rev-vdW-DF2 on r²SCAN+rVV10 geometries predicts that the reaction Si-O + H2S → Si-SH + H-O of one molecule with one Si-O bond in amorphous Si₄₀O₄₀N₁₈C₁₀H₁₄ cell representing SiOCN with 11 at.% H (for one representative 1.62 Å Si–O bond, attacked Si coordinated by 3 O and 1 N, leaving O by 2 Si, Si–O–Si angle 120°) (remark: not checked against measurements; the glass is a bond-switching model) has an insertion energy of the intact molecule from the gas phase to a site beside the bond in the empty glass of -0.39 eV.